marcasite-type RuAs2 (Pnnm), on the r2SCAN structure / HISS / calculated band gap 1.19 eV [measured: optical gap = 0.8 eV (powder, 295 K, approximate, diffuse reflectance)]